Simulation summary

crystal & space group & case & expt. & functional & remark & result \\
\hline
Ca2P & R-3m & (11-20) surface, 18.7 Å film & - & GGA-PBE & - & work function 2.94 eV \\
Sr2CuO4 & I4/mmm & (001) surface, 6.0 Å film & - & GGA-PBE & doubtful & density of states within about 0.2 eV of the Fermi level 0.363 states/eV per atom \\
ordered GaSe0.75S0.25 & P3m1 & zinc substituting for gallium (site 2 of 4), 1 in 16 & - & r²SCAN+D3(BJ) & doubtful: the moment doesn't fit the electron count, so bands are partly filled on this k-mesh & net spin moment of the cell 0.556 μB; largest spin moment on one atom 0.030 μB \\
GeCrTe3 & - & neutral tellurium vacancy in a sheet, 30-atom cell & - & HSE & - & net spin moment of the cell 18 μB; largest spin moment on one atom 3.654 μB \\
ZnCd3Te3Se & R3m & - & - & RPBE & doubtful: it includes the strain energy of another functional's geometry & energy of formation -0.52 eV/atom \\
AlLaO3 & Imma & zirconium substituting for lanthanum, 1 in 8 & - & GGA-PBE & doubtful: it includes the strain energy of another functional's geometry & substitution energy 3.49 eV \\
GaN(10-10) slab & - & 11.0 Å film & GaN (P63mc): ionisation energy 7.5 eV (p-type; sum of electron affinity and band gap) & WC & - & ionization energy 5.91 eV \\
cubic ScN(110) slab & - & 6.4 Å film & - & GGA-PBE & - & electron affinity 2.52 eV \\
CaB6(110) slab & Pm-3m & 14.6 Å film & - & r²SCAN & - & surface energy 3.13 J/m2 \\
ordered SnAs0.25P0.75 & Pm-3m & - & - & PET-OMAD-S (machine-learned potential) & - & energy of formation -0.07 eV/atom \\
ordered ZnS0.75Se0.25(010) slab & Cm & 5.9 Å film & - & r²SCAN+rVV10 & doubtful: it includes the strain energy of another functional's geometry & surface energy 0.66 J/m2 \\
ordered Mg0.5Zn0.5O(11-20) slab & P3m1 & 9.8 Å film & - & GGA-PBEsol & - & electron affinity 3.71 eV \\